Calculations on a C atom (bonded to 3 H and N; one of 4 alike) of intact adsorbed Mo(NtBu)2(NMe2)2 on amorphous SiO2 surface at a coverage of 4.1 F atoms per nm² (areal coverage of 0.69 per square nanometer) with r2SCAN ΔSCF on r2SCAN+rVV10 geometries (remark: its lab check passed, but had no case like this; one small patch, and a learned potential made the glass; the surface is metastable, as it has a lower form) yield a core-level C 1s binding energy (from the vacuum level of the adsorbate-free surface, calibrated to one measured line) of 291.27 eV.
With LAK on r2SCAN geometries, we obtain for a Ga atom (bonded to 4 O; 3.82 Å from the defect) at an O vacancy with one H 2.3 Å away (charge -1; as H on metal; the missing O was bonded to 3 In; the metals nearest to the vacant site are In at 1.5 Å, In at 1.9 Å, In at 2.3 Å, In at 3.1 Å and In at 3.5 Å) in amorphous mixed oxide of indium, gallium and zinc in the atomic proportions 10:1:1 (remark: such values missed their lab check; a learned potential made the glass; it may ionize in a larger cell; metals trap two of the electrons, and in HSE06 such forms are almost never as stable as charge +1) a quadrupole coupling C_Q of ⁷¹Ga of 13.6 MHz.
With optB88-vdW on rev-vdW-DF2 geometries, we obtain for an ordered monolayer of the carboxylic acid C9H18O2 (R-COOH → RCOO* + ½ H2, R = octyl) on bare CoSi2(111), ending in a Si-Co-Si trilayer (3.28 molecules per square nanometre, with 2 in the computational cell) (remark: not checked against measurements) a reaction energy per molecule (from the uncoated surface and the gas, negative if favourable) of -1.82 eV.
Calculations on a Ga atom (bonded to 4 O at 1.80 to 1.97 Å) in amorphous In-Ga mixed oxide with a molar In-to-Ga ratio of 2:1 (quenched, defect-free, sample ID 5) with r2SCAN with semicore states (remark: such values missed their lab check; a learned potential made the glass) yield a quadrupole coupling C_Q of ⁷¹Ga of 33.9 MHz.
With RPBE on r2SCAN geometries, we obtain for Mn migration by the interstitial mechanism in TaB2 in P6/mmm (remark: not checked against measurements) a migration barrier (within the (001) plane) of 2.70 eV, a migration barrier (in all three dimensions) of 3.20 eV, a solution energy at the highest saddle (against bulk Mn) of 7.62 eV, an energy of the true interstitial above the lowest form, where it takes a host atom's site of 2.36 eV and a migration barrier as a true interstitial, never resting on a host atom's site of 0.34 eV.
With r2SCAN+rVV10, we obtain for the band of the Si-Cl stretch of Cl bonded to Si (mixed with the Ru-Si stretch of Si bonded to three Cl and Ru; one mode per cell) at the reacting site after the step SiCl4 → SiCl3* + Cl* on bare Ru(0001) (1.0 nm² cell) (remark: not checked against measurements; the product may have lower forms) an infrared intensity (per cell, field normal to the surface) of 70 km/mol.
Calculations on the complex formed by Cl substituting for C and Si on the C site in 4H-carborundum (4H polytype, charge +2, spin 1/2, on the hexagonal site of C and the quasi-cubic site of C, about Cs symmetry, nucleus: C with 4 Si at 1.84 to 1.88 Å, 1.84 Å from the atom with the most spin, mean of 2 alike) with HSE06 hybrid DFT yield an isotropic ¹³C hyperfine coupling a of 23.2 MHz, an axial ¹³C hyperfine coupling b (A∥ = a + 2b) of 1.95 MHz, a net spin on the atom (in its Voronoi cell) of 0.026 electrons, a net s spin on the atom (in its PAW sphere) of 0.003 electrons and a net p spin on the atom (in its PAW sphere) of 0.004 electrons.
With transition-state theory on rev-vdW-DF2//r2SCAN+rVV10, we obtain for the etch step (*Ge)GeH3 + *Ge-H → *Ge + *Ge + GeH4(g) (GeH4 leaving, with a neighbour's H; once the site has reacted with 2 H2) on (2×1)-reconstructed Ge(100) surface with each dimer atom capped by a single H (lateral cell size: 1.28 nm²) (remark: r2SCAN+rVV10 missed its lab check on barriers) a log10 of the rate constant of crossing the barrier in s⁻¹ (25 °C) of -5.3, a log10 of the rate constant of crossing the barrier in s⁻¹ (250 °C) of 2.9 and a log10 of the rate constant of crossing the barrier in s⁻¹ (600 °C) of 7.3.
With PBEsol on r2SCAN geometries, we obtain for solute Ca atoms in dititanium nitride in P4_2/mnm, tetragonal (chemical potentials bounded by the elemental phases or spontaneous vacancy formation, competing compounds not considered) (remark: the same calculation in r2SCAN missed its lab check) an equilibrium activation energy of diffusion by Ti vacancies, from its most stable site (Ti-rich) of 6.16 eV and an equilibrium activation energy of diffusion by Ti vacancies, from its most stable site (N-rich) of 3.95 eV.
With harmonic transition-state theory on r2SCAN+rVV10//rev-vdW-DF2, we obtain for the loss of one H atom from adsorbed CCHCHCHCHC to the Ir(111) surface, leaving CCHCHCHCC* and H*, at a nitrogen precoverage of 3.9 atoms per nm² (periodic surface cell of 1.03 square nanometres) (remark: the same calculation in rev-vdW-DF2 missed its lab check on clean surfaces' barriers; the layer rearranges into a higher form than its reference, and a lower one may exist) a log10 of the forward rate constant in s⁻¹ (200 °C) of -3.9, a log10 of the forward rate constant in s⁻¹ (300 °C) of -0.7 and a log10 of the forward rate constant in s⁻¹ (400 °C) of 1.5.
With GGA-PBEsol, we obtain for polar orthorhombic (Pca21) HfO2 with Ti on 6.25% of the cation sites (lattice-matched to the polar phase's (001) plane under 0% biaxial strain, own minimum-energy orientation, cation disorder from a single Hf30Ti2O64 SQS) (remark: not checked against measurements) a shortest edge of the pseudocubic cell of 4.999 Å, a middle edge of the pseudocubic cell of 5.028 Å and a longest edge of the pseudocubic cell of 5.219 Å.
With HSE06 hybrid DFT, we obtain for Mg on Al's site next to N on O's site in θ-Al2O3 in C2/m (in its lowest form at each charge) (remark: its two charges lie on unlike sites or axes; not checked against measurements) a transition level above valence band (+1/0) of 1.53 eV, a pressure coefficient of the transition level's height above the valence band (+1/0) of -2 meV/GPa and a pressure coefficient of the transition level's depth below the conduction band (+1/0) of 47 meV/GPa.
With PBEsol on HSE06 geometries, we obtain for Sr substituting for Hf in o-hafnium(IV) oxide in Pca2_1, orthorhombic (charge -1, spin 1/2, about C1 symmetry, nucleus: O with 1 O at 2.07 Å and 4 Hf at 2.18 to 2.32 Å, 2.07 Å from the atom with the most spin) (remark: this charge is never the stable one; the electron may be partly the host's own) an isotropic ¹⁷O hyperfine coupling a of -52.7 MHz, an axial ¹⁷O hyperfine coupling b (A∥ = a + 2b) of -54.1 MHz, a quadrupole coupling eQVzz/h of ¹⁷O of -4.96 MHz and a net spin on the atom (in its Voronoi cell) of 0.340 electrons.
With rev-vdW-DF2, we obtain for a two-layer MoSSe stack with atomic planes Se, Mo, S, S, Mo, Se from bottom to top, under interlayer sliding from AbA BcB into AbA CaC stacking (εxx = εyy = -2%, atomic planes listed from the bottom, A/B/C for anions and a/b/c for cations) (remark: the same calculation in r2SCAN+rVV10 missed its lab check; sensitive to the choice of valence shells) a width of a shear domain wall (Frenkel-Kontorova model) of 3.98 nm.
With rev-vdW-DF2, we obtain for SiH/Si-terminated Mo3Si(110) with an Cl precoverage of 4.4 nm⁻² (periodic surface cell of 1.35 square nanometres) a shortest bond from adsorbate Si to surface Si of 2.46 Å, a shortest bond from adsorbate Si to surface Mo of 2.53 Å and a Si-H bond length within the adsorbate of 1.50 Å.
With HSE06 on r2SCAN geometries, we obtain for an O atom (bonded to 4 Zn; 3.30 Å from the defect) at an O vacancy holding one H (charge -1; as H on metal; the missing O was bonded to 1 In and 3 Zn; nearest metals Zn at 1.6 Å, Zn at 1.9 Å, In at 2.1 Å, Zn at 2.5 Å and Zn at 3.1 Å) in amorphous In-Zn oxide (In:Zn = 1:5) (remark: such values missed their lab check; a learned potential made the glass; it may ionize in a larger cell; metals trap two of the electrons, and in HSE06 such forms are almost never as stable as charge +1; the sign means little, as η is near 1) a quadrupole coupling C_Q of ¹⁷O of -1.97 MHz.
With HSE06 on r2SCAN geometries, we obtain for a Zn atom (neighbours O at 1.86, 1.88 and 1.91 Å; nearest metal Ga at 3.10 Å; 2.3 Å from the defect) at an O vacancy (charge +1; the missing O was bonded to 2 Ga and 1 Zn; nearest metals Ga at 1.7 Å, Zn at 2.3 Å, Ga at 3.1 Å, Ga at 3.3 Å and Ga at 3.4 Å) in amorphous Ga-Zn mixed oxide with a molar Ga-to-Zn ratio of 2:1 (remark: a learned potential made the glass; it may ionize in a larger cell; this form is never the stable one in HSE06) a net s spin on the atom (in its PAW sphere) of 0.003 electrons, a net p spin on the atom (in its PAW sphere) of 0.005 electrons and a net d spin on the atom (in its PAW sphere) of 0.005 electrons.
With HSE06 on r2SCAN geometries, we obtain for a Zn atom (bonded to 4 O; 3.31 Å from the defect) at an O vacancy (charge +2; the missing O was bonded to 1 Ga and 2 Zn; nearest metals Zn at 2.2 Å, Zn at 2.3 Å, Ga at 2.7 Å, Ga at 3.1 Å and Zn at 3.3 Å) in amorphous Ga-Zn mixed oxide with a molar Ga-to-Zn ratio of 1:5 (remark: such values missed their lab check; a learned potential made the glass; includes a lasting rearrangement of the glass) a quadrupole coupling C_Q of ⁶⁷Zn of 47.5 MHz.
Calculations on barium difluoride in Fm-3m, cubic (CaF2-type, under pure shear stress on (111) along [11-2]) with r2SCAN meta-GGA (remark: this method missed its lab check; in r2SCAN an instability sets in before the peak; the crystal gives way abruptly) yield an ideal shear strength (first peak of the true stress) of 8.98 GPa.
Calculations on an O atom (bonded to 2 In and 2 Ga; 3.74 Å from the defect) at an O vacancy (charge +2; the missing O was bonded to 3 In and 1 Ga; nearest metals In at 2.3 Å, In at 2.3 Å, Ga at 2.5 Å, In at 2.9 Å and Ga at 3.6 Å) in amorphous In-Ga mixed oxide with a molar In-to-Ga ratio of 1:2 with HSE06 on r2SCAN geometries (remark: such values missed their lab check; a learned potential made the glass; includes a lasting rearrangement of the glass) yield a quadrupole coupling C_Q of ¹⁷O of 3.54 MHz.
With harmonic transition-state theory on rev-vdW-DF2, we obtain for cleavage of adsorbed cyclo[CH(SiI)CHCHCHCH] into adsorbed cyclopentadienyl and adsorbed SiI on the Si-terminated Mo5Si3(110) surface (remark: this method missed its lab check on barriers; the barrier may be far too high, as the path may not begin at the reactant's lowest pose) a log10 of the backward rate constant in s⁻¹ (300 °C, per site at unit coverages) of 9.6.
Calculations on Na diffusing by the vacancy mechanism in wolfram in Pm-3n, cubic (occupying the W lattice site, associated with a missing W atom) with PBEsol on r2SCAN geometries (remark: the same calculation in r2SCAN missed its lab check on differences between solutes) yield an activation energy of diffusion with equilibrium vacancies of 6.00 eV and an activation energy of diffusion at a fixed vacancy concentration of 2.25 eV.
Calculations on the gas-phase proton-transfer reaction Al(CH3)2Cl + HBr → Al(CH3)2Br + HCl with transition-state theory with Eckart tunneling on ωB97M-V//ωB97X-D3(BJ) (remark: this method missed its lab check on rates; overstated, as the saddle lies below the reactants) yield a log10 of the reaction probability per collision (100 °C, high-pressure limit) of -3.3, a log10 of the reaction probability per collision (200 °C, high-pressure limit) of -3.5, a log10 of the reaction probability per collision (300 °C, high-pressure limit) of -3.6 and a log10 of the reaction probability per collision (400 °C, high-pressure limit) of -3.6.
With PBE0-D3(BJ)//ωB97X-D3(BJ), we obtain for the gas-phase dissociative electron attachment e⁻ + LaEt2(NH2) → LaEt2⁻ (rearranged) + NH2 (remark: not checked against measurements) a thermochemical threshold energy at 0 K of 3.43 eV.